Calculated properties

monoclinic GaAlO3 in C2/m, (100) surface, 11.5 Å film by SCAN (remark: doubtful: it includes the strain energy of another functional's geometry) => surface energy γ 0.8 J/m²
CNZr3 in R-3, (0001) surface, slab thickness = 5.3 Å by DFT-PBEsol => surface energy γ 3.0 J/m²
epsilon-Ag3Sn in Pmmn, (100) surface, 9.5 Å film by vdW-DF-C09 (remark: doubtful: it includes the strain energy of another functional's geometry) => surface energy γ 1.0 J/m²
Bi2NiPd in P-3m1, (11-20) surface, slab thickness = 8.5 Å by DFT-PBEsol (remark: doubtful: it includes the strain energy of another functional's geometry) => surface energy γ 0.9 J/m²